compound	space group	theory	Eg^dir − Eg (DD-r2SCANH) [eV]
sodium antimony hexafluoride	#225	DD-r2SCANH with spin-orbit coupling	0.00